Simulation summary

When interstitial H in non-crystalline In-Si oxide of metal ratio In:Si = 14:1 (avg. over sites) is calculated with HSE06 (remark: a learned potential made the glass; not checked against measurements), the lowest single-hop barrier (charge +1, the proton moves to another O) is 0.63 eV.
We ran r2SCAN on an O atom (bonded to 1 In and 2 Zn; 3.20 Å from the defect) at interstitial H (charge -1; as H on metal; nearest metals Zn at 1.6 Å, Zn at 1.7 Å, In at 3.3 Å, Zn at 3.5 Å and In at 3.6 Å) in amorphous In-Zn oxide (In:Zn = 1:1) (remark: not checked against measurements; a learned potential made the glass; usually not the lowest form at this charge; without the cell's charged background, about 0.2 eV higher per unit of positive charge; with the core hole its sign may differ) and found that its initial-state O 1s binding-energy shift (relative to its element's mean in the defect-free film) is -0.07 eV and its initial-state O 1s binding-energy shift (relative to the same atom without the defect) is -0.03 eV.
We ran HSE06 on a Sn substitutional on La in A-lanthanum(III) oxide (charge -2, spin 1/2, about C1 symmetry, nucleus: La with 7 O at 2.34 to 3.04 Å, 3.67 Å from the atom with the most spin) (remark: this charge is never the stable one) and found that its net spin on the atom (in its Voronoi cell) is 0.046 electrons, its net s spin on the atom (in its PAW sphere) is 0.001 electrons, its net p spin on the atom (in its PAW sphere) is 0.002 electrons, its net d spin on the atom (in its PAW sphere) is 0.011 electrons and its net f spin on the atom (in its PAW sphere) is 0.005 electrons.
We ran binary-encounter-Bethe (BEB) theory on G0W0 levels//ωB97X-D3(BJ) on gaseous NHF2 (name: difluoroamine) (remark: not checked against measurements) and found that its total electron-impact ionization cross section at 15 eV is 0.118 Å², its total electron-impact ionization cross section at 20 eV is 0.647 Å², its total electron-impact ionization cross section at 30 eV is 2.01 Å², its total electron-impact ionization cross section at 50 eV is 3.56 Å², its total electron-impact ionization cross section at 70 eV is 4.23 Å² and its total electron-impact ionization cross section at 100 eV is 4.55 Å².
We ran DD-PBE0 on HSE06 geometries on Cu on Zn's site next to a vacancy of O in wurtzite ZnO in P63mc (charge 0, spin 1/2, about Cs symmetry, nucleus: Zn with 4 O at 1.96 to 2.00 Å, 3.19 Å from the atom with the most spin) (remark: this charge is never the stable one) and found that its quadrupole coupling eQVzz/h of ⁶⁷Zn is 4.42 MHz and its net spin on the atom (in its Voronoi cell) is 0.003 electrons.
We ran HSE06-D3(BJ)//r²SCAN+rVV10 on the reaction O-AlMeCl* + N2H4 → O-AlCl(NHNH2)* + CH4 (co-reactant's ligand exchange; following O-H* + AlMe2Cl → O-AlMeCl* + CH4; the grafted Al is bonded to one O and one OH of the surface) on α-cristobalite SiO2(101) surface with 4.9 single silanol groups/nm² (slab area 1.63 nm² per cell) (remark: not checked against measurements; includes a rearrangement of the surface) and found that its adsorption energy before reaction (negative if bound) is -1.30 eV.
We ran LAK on r²SCAN geometries on a 3C-SiC crystal (F-43m) with 1.5×10²¹ cadmium atoms per cubic centimeter incorporated on 3.12% of its carbon sites (neutral dopants arranged periodically, fixed undoped r2SCAN cell, without spin-orbit interaction) (remark: not checked against measurements; its carriers are neither clearly free nor bound) and found that its shift on doping of the lowest level into which the valence band edge splits (majority spin) is -0.278 eV, its spectral weight of the lowest level into which the valence band edge splits (majority spin) is 83 %, its shift on doping of the second-lowest level into which the valence band edge splits (majority spin) is 1.983 eV and its spectral weight of the second-lowest level into which the valence band edge splits (majority spin) is 12 %.
When the reaction Si2Cl6* → SiCl2SiCl3* + Cl* on Si-terminated CoSi2(111) precovered with 8.1 Cl per nm² (1.12 nm² cell) is calculated with RPBE//rev-vdW-DF2 (remark: the surface itself rearranges; the saddle has no imaginary mode on a rigid slab; the layer rearranges into a higher form than its reference, and a lower one may exist; the saddle is mainly another motion than the bond's breaking; the reactant is unbound in this method, so this means little), the activation barrier from the adsorbed reactant is 5.48 eV.
We ran rev-vdW-DF2 on interstitial N in the Mo(111) subsurface (N coverage 9.7 atoms/nm² (5 per cell), most weakly bound atom at its most stable site 2.15–4.3 Å below the surface, the rest staying adsorbed) (remark: this method missed its lab check on pure metals; the layer reconstructs the surface, and other reconstructions may be lower) and found that its energy relative to N on the surface is 1.06 eV.
When the reaction CHC(O)CHC(O)O* + O* → CC(O)CHC(O)O* + OH* on the Rh(100) surface is calculated with optB88-vdW//rev-vdW-DF2 (remark: the same calculation in rev-vdW-DF2 missed its lab check), the activation barrier from the separately adsorbed reactants is 1.11 eV.
We ran HSE06 on a defect pair of a Sc substitutional on Zr and a Ta substitutional on Zr in monoclinic zirconium oxide in P21/c (charge +1, spin 1/2, about C1 symmetry, nucleus: Ta with 7 O at 1.94 to 2.22 Å, part of the defect, 4.83 Å from the atom with the most spin) (remark: transition-metal guests' couplings missed their lab check; the PAW potential made test molecules' isotropic parts too large; the isotropic part lacks core polarization; in a test radical the isotropic part was over 25% off the all-electron value) and found that its isotropic ¹⁸¹Ta hyperfine coupling a is -0.81 MHz.
When an As atom (in AsH2; bonded to 2 H, and to 2 Ga of the surface) of reacted AsH3 (split into AsH2 (on Ga) and H (on O)) on bare β-Ga2O3(010) (coverage 0.73 per nm²) is calculated with PBEsol ΔSCF on r²SCAN+rVV10 geometries (remark: its lab check passed, but had no case like this; the surface is metastable, as it has a lower form; its calibration, in a metal, may not carry over; other products may be lower), the core-level As 3d5/2 binding energy (from the vacuum level of the adsorbate-free surface, calibrated to one measured line) is 48.28 eV.
We ran HSE06//r²SCAN+rVV10 on the removal of one surface atom as GeF4(g) on initially bare rutile-phase GeO2(110) with O replaced by F (2 F per O) at an areal density of 2.8 O nm⁻² (1.07 nm^2 surface supercell) (remark: not checked against measurements; an upper bound; sensitive to the slab's thickness) and found that its removal energy (at the easiest site found, with any ligands taken from the surface) is 3.23 eV.
When gaseous RhCp(PH3) (name: (cyclopentadienyl)(phosphine)rhodium) is calculated with G0W0@ωB97X-D3(BJ)//ωB97X-D3(BJ) (remark: not checked against measurements; a ground state's spin is unsure), the binding energy of occupied level 7 (counted from the highest, with levels of like energy grouped) is 8.9 eV, the binding energy of occupied level 8 (counted from the highest, with levels of like energy grouped) is 9.1 eV, the binding energy of occupied level 9 (counted from the highest, with levels of like energy grouped) is 9.7 eV, the binding energy of occupied level 10 (counted from the highest, with levels of like energy grouped) is 10.2 eV, the binding energy of occupied level 11 (counted from the highest, with levels of like energy grouped) is 11.5 eV and the binding energy of occupied level 12 (counted from the highest, with levels of like energy grouped) is 12.0 eV.
When B on Ga's site next to Mn on Ga's site in wurtzite GaN in P63mc (in its lowest form at each charge) is calculated with HSE06 (remark: not checked against measurements), the transition level above valence band (+1/0) is 0.89 eV, the pressure coefficient of the transition level's height above the valence band (+1/0) is 9 meV/GPa and the pressure coefficient of the transition level's depth below the conduction band (+1/0) is 29 meV/GPa.
When polar orthorhombic (Pca21) HfO2 with Sc on 6.25% of the cation sites and compensating vacancies on 1.56% of the O sites (film orientation (111), biaxial strain 0%, one Hf30Sc2O63 SQS, switching path: uniform, polar ↔ spacer layer swap) is calculated with PBEsol (remark: the same calculation in r2SCAN+rVV10 missed its lab check; real films switch at far lower fields), the intrinsic coercive field from the path's steepest slope (forward) is 15.2 MV/cm and the intrinsic coercive field from the path's steepest slope (backward) is 13.9 MV/cm.
We ran rev-vdW-DF2 on Rh in place of one Ir atom 3.8 Å below the Ir(100) surface (remark: the real surface reconstructs, unlike this one) and found that its height of Rh above the clean surface's top atoms is -3.77 Å, its displacement of Rh from the lattice site is 0.00 Å, its distance from Rh to the nearest Ir is 2.73 Å, its Bader charge of Rh is 0.09 e and its largest displacement of a host atom is 0.01 Å.
When the etch step (*Ge)Si(OH)3 + HCl(g) → *GeH + SiCl(OH)3(g) (HCl breaking the last Si-Ge back bond) on (111)-oriented germanium in which every top surface atom carries one H atom (supercell cross-section 1.25 nm²) is calculated with r²SCAN+rVV10, the zero-point correction to the activation barrier (from the adsorbed state) is -0.04 eV, the zero-point correction to the transition-state energy (relative to the separated reactants) is 0.02 eV, the zero-point correction to the adsorption energy before reaction is 0.07 eV and the zero-point correction to the reaction energy (from the separated reactants to the separated products) is 0.03 eV.
We ran LAK on r²SCAN geometries on a Zn atom (bonded to 4 O; 3.58 Å from the defect) at an O vacancy holding one H (charge +1; as H on metal; the missing O was bonded to 3 Ga; nearest metals Ga at 1.8 Å, Ga at 1.9 Å, Ga at 2.9 Å, Ga at 3.5 Å and Zn at 3.5 Å) in amorphous Ga-Zn-O with Ga:Zn = 2:1 (remark: such values missed their lab check; a learned potential made the glass) and found that its quadrupole coupling C_Q of ⁶⁷Zn is -24.0 MHz.
When the pre-reactive complex for the protonolysis reaction VCl4 + H2O2 → V(OOH)Cl3 + HCl in the gas phase (2S+1 = 2) is calculated with ωB97X-D3(BJ), the V-Cl distance (bond that the reaction breaks) is 2.18 Å, the V-Cl Mayer bond order (bond that the reaction breaks) is 1.05, the H-O distance (bond that the reaction breaks) is 0.98 Å, the H-O Mayer bond order (bond that the reaction breaks) is 0.93, the V-O distance (bond that the reaction forms) is 2.27 Å and the V-O Mayer bond order (bond that the reaction forms) is 0.34.
We ran LDA on r²SCAN+rVV10 geometries on a shorted capacitor of wurtzite ZnO (0001) between IrAl(110) electrodes (8 cation planes thick, CsCl-type IrAl strained to fit the film, abrupt single-domain model) (remark: the same calculation in HSE06 missed its lab check; the electrode is strained by up to 6.5%; an electrode reconstructed; a band edge is near the Fermi level in r2SCAN+rVV10, so carriers may spill into the film) and found that its electron barrier (interface that the polarization points away from) is -0.70 eV, its electron barrier (interface that the polarization points toward) is -0.40 eV, its hole barrier (interface that the polarization points away from) is 1.46 eV and its hole barrier (interface that the polarization points toward) is 1.16 eV.
When the aqueous SiH2(OH)-H + F⁻ reaction (Si–H scission) (3 extra explicit H2O, [etchant] = 1 M, associative alternative to the lowest pathway found) is calculated with PBE0-D3(BJ)/SMD//B3LYP-D4 (remark: this method missed its lab check), the Gibbs energy barrier at 25 °C (largest rise from the reactants or any minimum reached first) is 77.2 kJ/mol.
We ran harmonic transition-state theory on r²SCAN+rVV10//rev-vdW-DF2 on the reaction Co(Me-amd)2* → Co(CH3NC(CH3)NCH2)(Me-amd)* + H* on Co/Si-terminated CoSi(100) precovered with 20.5 Co per nm² (1.56 nm² cell, Me-amd: N,N'-dimethylacetamidinate) (remark: the same calculation in rev-vdW-DF2 missed its lab check on clean surfaces' barriers; the energy of spin polarization is rev-vdW-DF2's; the slab's lower magnetic state isn't used; may be too fast, as any rise to the separated fragments isn't counted; may be off by tenths of an eV, from the treatment of spin; may be bound too weakly, as this method favours another spin) and found that its log10 of the forward rate constant in s⁻¹ (200 °C) is 6.4, its log10 of the forward rate constant in s⁻¹ (300 °C) is 7.4 and its log10 of the forward rate constant in s⁻¹ (400 °C) is 8.2.
When oxygen vacancy near the Si4O5N2/Si(001) interface (0.8 Å into the amorphous Si4O5N2 from interface 1, total charge 0, reaction: among the atoms of Si-Si + HF, a step that breaks F-H and forms Si-F and Si-H) is calculated with HISS (remark: one path at one site in one model; a more direct path may be much lower; an end point may not be fully relaxed; may include a change elsewhere in the stack; more than one step, with one saddle converged; not checked against measurements), the energy of the transition state relative to the neutral site alone and HF in the gas is 0.52 eV.
When an undercoordinated O with one Si neighbor near the interface of amorphous SiO2 on monolayer MoS2 (at a depth of 0.8 Å in amorphous SiO2 from interface 2) is calculated with TASK (remark: one site in one model; includes a wider rearrangement of the stack; the same calculation in HSE06 missed its lab check), the transition level above valence band of monolayer MoS2 (+1/-1) is 0.48 eV.
We ran LAK with a full core hole on r²SCAN geometries on an O atom (neighbours Zn at 1.87 Å (which has 4 O), In at 2.04 Å (5 O), In at 2.12 Å (5 O)) in In-Ga-Zn oxide (amorphous, 4:2:3 metal atomic ratio) (quenched, defect-free, sample ID 6, 1 eV broadening applied, energy calibrant: measured ZnO peak) (remark: not checked against measurements; a learned potential made the glass) and found that its peak cross-section of the O K-edge absorption (1st of 4 peaks) is 0.73 Mb, its peak cross-section of the O K-edge absorption (2nd of 4 peaks) is 0.79 Mb, its peak cross-section of the O K-edge absorption (3rd of 4 peaks) is 0.79 Mb and its peak cross-section of the O K-edge absorption (4th of 4 peaks) is 0.49 Mb.
We ran r2SCAN on interstitial Be diffusion in tantalum mononitride in P-62m and found that its Bader charge of Be (in the lowest state) is 1.01 e, its magnetic moment of Be (in the lowest state) is 0 μB, its relaxation volume (in the lowest state) is 8.6 Å³ and its shortest Be-N distance (in the lowest state) is 1.60 Å.
When an O substitutional on Sb in aluminium antimonide (+1 charge state, O displaced from the lattice site on relaxation, without phonon–carrier scattering) is calculated with r²SCAN + T-matrix and Boltzmann transport (remark: this method missed its lab check on dopants that give free carriers; the defect's scattering is probably a little low), the lattice thermal conductivity at 300 K (1e17 defects/cm³) is 62.3 W/(m K), the lattice thermal conductivity at 300 K (1e18 defects/cm³) is 58.0 W/(m K), the lattice thermal conductivity at 300 K (1e19 defects/cm³) is 38.2 W/(m K) and the lattice thermal conductivity at 300 K (1e20 defects/cm³) is 14.1 W/(m K).
When nitrogen substituting for oxygen together with added hydrogen near the amorphous Al2O3/amorphous InGaZnO4 interface (at a depth of 6.6 Å in amorphous InGaZnO4 from interface 2) is calculated with HSE06 (remark: one site in one model; includes a wider rearrangement of the stack; the passivant doesn't stay bonded at the defect; not checked against measurements), the binding energy (positive if bound) relative to interstitial H 4.7 Å into the amorphous InGaZnO4 (Fermi level at the CBM of amorphous InGaZnO4) is 0.14 eV.
We ran PBEsol on HSE06 geometries on an O vacancy with added 2 H (charge +2; 2.4 Å into the β-Ga2O3 from the interface; nearest its centre are Ga at 1.4 Å, H at 1.5 Å and O at 1.7 Å) in a stack of amorphous-Al2O3/β-Ga2O3(-201) stack (remark: atoms' shifts narrowly missed their lab check; one small model of the interface; the glass has partly ordered) and found that its initial-state O 1s binding-energy shift caused by the defect (one atom 2.8 Å from the defect's centre) is 0.81 eV, its initial-state O 1s binding-energy shift caused by the defect (one atom 3.3 Å from the defect's centre) is 0.62 eV, its initial-state O 1s binding-energy shift caused by the defect (one atom 3.4 Å from the defect's centre) is 0.60 eV, its initial-state O 1s binding-energy shift caused by the defect (one atom 3.6 Å from the defect's centre) is 0.54 eV, its initial-state O 1s binding-energy shift caused by the defect (one atom 3.7 Å from the defect's centre) is 2.14 eV and its initial-state O 1s binding-energy shift caused by the defect (mean over 3 atoms 4.0 Å from the defect's centre) is 0.56 eV.
We ran rev-vdW-DF2 on r²SCAN+rVV10 geometries on the reaction Si-O + NH3 → Si-NH2 + H-O of one molecule with one Si-O bond in amorphous Si44O66 cell representing SiOₓ at x = 1.5 (one bond chosen as representative, 1.61 Å long, coordination 4 O at the attacked Si and 2 Si at the leaving O, angle at that O 165°) (remark: barely checked against measurements; the glass is a bond-switching model; other bonds change too; probably about 0.2 eV too low, to judge by coupled cluster on molecules; includes the molecule's move from another atom, where it may react more easily) and found that its activation barrier (from the molecule's lowest state beside the bond) is 2.54 eV.
When a Ga atom (bonded to 5 O; to 4 O without the defect; 3.49 Å from the defect) at interstitial H (charge +1; as a hydroxyl; nearest metals Ga at 2.3 Å, Ga at 2.5 Å, In at 2.8 Å, Ga at 2.8 Å and In at 3.3 Å) in amorphous In-Ga-O with In:Ga = 1:5 is calculated with LAK on r²SCAN geometries (remark: such values missed their lab check; a learned potential made the glass; includes a lasting rearrangement of the glass), the quadrupole coupling C_Q of ⁷¹Ga is 22.9 MHz.